DFT results

In₂O₈PV [Amm2], +2.4% (001) biaxial strain by MS2 => calculated lowest direct band-gap energy E_dir 3.212 eV
ordered Sn₀.₂₅Si₀.₇₅ [P3m1], uniaxially strained by +3.6% along [11̄00], zero transverse strain by r²SCAN => calculated energy gap 0.0 eV
AlBN₂ [P4̄m2], +1% (110) biaxial strain by PBE => V/N 8 Å³ per atom
GaSb₃Se₄Te₂, 2D sheet by PBE => a 4.124 Å, cell parameter along the b axis 6.673 Å, mean nearest-neighbor separation 2.681 Å, z_max − z_min of the atomic positions 8.078 Å, min. Ga–1NN distance 2.427 Å, longest Ga bond length in the first coordination shell 2.550 Å
CaCu₂Se₄Sr [P4/mmm] by MACE-MPA-0 (machine-learned potential) => ΔHf -1.0 eV atom⁻¹
B₄FeMnMo₄ [P4/m] by r²SCAN (remark: doubtful: it includes the strain energy of another functional's geometry) => ΔHf -0.5 eV atom⁻¹
Rb2Ag4Co2O5 [P21/c] by PBE+U => maximum spin magnetic moment on a single atom 2.550 μ_B
WMoTe4 [P-6m2] by LDA => calculated energy gap 0.7 eV